Task: estimate the LDA result for Pb substituting for Ca in CaCu3S3 (R-3) (1 in 4).
Answer: density of states within about 0.4 eV of the Fermi level 0.547 states/eV per atom

Task: estimate the r2SCAN+SOC result for Ta incorporated on the Sc sublattice in B2Rh5Sc2Ti (P4/mbm, #127) (1 out of 8).
Answer: density of states within about 0.4 eV of the Fermi level 0.367 states/eV per atom

Q: What does PBEsol+DMFT give for S4SnTi (P21/c, #14)?
A: The largest lasting moment of a d shell in the paramagnet is 0.064 μB, the largest instantaneous moment of a d shell is 1.450 μB and the mass enhancement of the quasiparticles is 1.067.

Q: What does r2SCAN+D3(BJ) give for ClI2Sc (C2/m, #12)?
A: The theoretical widest gap near the Fermi level is 2.342 eV and the theoretical gap between filled and empty levels is 2.342 eV.

Q: What does PBEsol give for Br6KRb5 (Cm, #8)?
A: The volume is 39 Å³ per atom.

Task: estimate the rSCAN result for Ni2O4Sn (Fd-3m, #227).
Answer: largest spin moment on one atom 1.652 μB

Task: estimate the PBEsol result for a neutral K vacancy (site 2 of 2) in K2YScTe4 (P2/m) (32-atom cell).
Answer: theoretical widest gap near the Fermi level 0.904 eV and theoretical gap between filled and empty levels 0.000 eV

Task: estimate the r2SCAN+rVV10 result for Co incorporated on the Rh sublattice in GePtRh (F-43m, #216) (1 out of 8).
Answer: substitution energy 1.2 eV

Task: estimate the PET-OMat-S (machine-learned potential) result for PdNiGeSi (Pmc21).
Answer: shear modulus (Hill average) 54.47 GPa, Young's modulus (Hill average) 144.6 GPa, Poisson's ratio (Hill average) 0.328, longitudinal speed of sound in a polycrystal 5.252 km/s, transverse speed of sound in a polycrystal 2.659 km/s and elastic Debye temperature 365.4 K

Task: estimate the HSE06 result for a (100) slab of silver nickel oxide (AgNiO2) (slab thickness of about 10 Å, surface indexed in the ordered cell) (remark: doubtful).
Answer: ionization potential 6.0 eV

Task: estimate the HSE06 result for Fe incorporated on the Mn sublattice in MnNa2O4Sn (P2/m, #10) (1 out of 4) (remark: doubtful: it includes the strain energy of another functional's geometry).
Answer: substitution energy 0.6 eV

Task: estimate the r2SCAN+D3(BJ)-ATM result for the (10-11) surface of MoPd4 (R-3m) (4.7 Å film) (remark: doubtful).
Answer: density of states within about 0.2 eV of the Fermi level 1.183 states/eV per atom

Task: estimate the PBEsol result for N substituting for O (next to 6 Cd) in Cd4HgO5 (C2/m) (1 in 15).
Answer: density of states within about 0.4 eV of the Fermi level 0.319 states/eV per atom

Task: estimate the r2SCAN result for Ca2N3Nb (C2/c, #15).
Answer: hole mass (harmonic mean over directions) 0.587 m_e, shear modulus (Hill average) 53.36 GPa, Young's modulus (Hill average) 140.0 GPa, Poisson's ratio (Hill average) 0.312, longitudinal speed of sound in a polycrystal 7.121 km/s and transverse speed of sound in a polycrystal 3.721 km/s

Task: estimate the rev-vdW-DF2 result for Al2CuRh3 (P4/mmm, #123).
Answer: density of states within about 0.4 eV of the Fermi level 0.589 states/eV per atom

Task: estimate the r2SCAN result for the (010) face of GeLa6Se5 (C2/m, #12) (d_slab = 12.8 Å).
Answer: mean distance to the nearest neighbour 3.006 Å, distance between the film's outermost nuclei 10.93 Å and shortest distance between two atoms 2.909 Å